Calculated properties

Compound & Space group & Method & Result & lab value \\
\hline
ordered CdTe$_{0.5}$S$_{0.5}$ & P3m1 & r²SCAN+rVV10 & density ρ 5.39 g cm⁻³; energy above the convex hull of competing phases 52 meV per atom; energy of cohesion 2.66 eV/atom & - \\
Nb$_2$PSe$_2$ & P6$_3$/mmc & DFT-PBEsol & density ρ 6.68 g cm⁻³; DOS(E$_F$) 0.56 per eV per atom & - \\
HfTi$_4$N$_6$ & Cmcm & DFT-r2SCAN & density ρ 6.83 g cm⁻³; energy above the convex hull of competing phases 11 meV per atom; energy of cohesion 6.73 eV/atom; DOS(E$_F$) 0.33 per eV per atom & - \\
Lu3Fe5O12 & Ia-3d & r²SCAN+U & density ρ 7.15 g cm⁻³; energy above the convex hull of competing phases 10 meV per atom & density = 7.128 g/cm³ (garnet) \\
Be2SnSiP4 & Pmn21 & r²SCAN+rVV10 & density ρ 3.31 g cm⁻³; energy above the convex hull of competing phases 13 meV per atom; energy of cohesion 4.14 eV/atom & - \\
CoPd$_9$ & P4/mmm & DFT-r2SCAN & density ρ 11.56 g cm⁻³; energy above the convex hull of competing phases 13 meV per atom; energy of cohesion 4.17 eV/atom; DOS(E$_F$) 1.26 per eV per atom & - \\
SnSe$_2$ & Fd-3m & r²SCAN+rVV10 & density ρ 5.77 g cm⁻³; energy above the convex hull of competing phases 6 meV per atom; energy of cohesion 3.39 eV/atom & SnSe2 (P-3m1): cohesive energy = 3.03 eV per atom (heats of formation); SnSe2 (trigonal, P-3m1): density = 6.01 g/cm³ \\
CaZn$_2$AsN & Cmcm & DFT-r2SCAN & density ρ 5.24 g cm⁻³; energy above the convex hull of competing phases 93 meV per atom; energy of cohesion 3.12 eV/atom & - \\
Sr2CuAsTe & P63/mmc & r²SCAN+rVV10 & density ρ 5.36 g cm⁻³; energy above the convex hull of competing phases 48 meV per atom; energy of cohesion 4.05 eV/atom & - \\
Sr$_{16}$Hf$_{15}$TeO$_{48}$ & P1 & r²SCAN0 & density ρ 7.60 g cm⁻³; energy above the convex hull of competing phases 25 meV per atom & - \\
GdLu$_7$Mo$_{12}$O$_{48}$ & P1 & DFT-r2SCAN & density ρ 4.99 g cm⁻³; energy above the convex hull of competing phases 12 meV per atom; energy of cohesion 6.20 eV/atom & - \\
Be4GeSi3N8 & P1 & DFT-r2SCAN & density ρ 3.70 g cm⁻³; energy above the convex hull of competing phases 5 meV per atom; energy of cohesion 5.70 eV/atom & - \\
Ta$_{12}$C$_{11}$Sb & P-3m1 & DFT-r2SCAN & density ρ 14.12 g cm⁻³; energy above the convex hull of competing phases 41 meV per atom; energy of cohesion 8.21 eV/atom; DOS(E$_F$) 0.27 per eV per atom & - \\
Ta$_3$Mo$_3$N$_4$ & P4mm & r²SCAN+rVV10 & density ρ 12.80 g cm⁻³; energy above the convex hull of competing phases 56 meV per atom; energy of cohesion 7.15 eV/atom; DOS(E$_F$) 0.30 per eV per atom & - \\
Tl$_2$Ba$_2$O$_3$ & R-3m & r²SCAN+rVV10 & density ρ 7.92 g cm⁻³; energy above the convex hull of competing phases 50 meV per atom; energy of cohesion 4.44 eV/atom & - \\
AgMg$_{26}$Se$_{26}$At & Cm & HSEsol & density ρ 3.52 g cm⁻³; energy above the convex hull of competing phases 53 meV per atom & - \\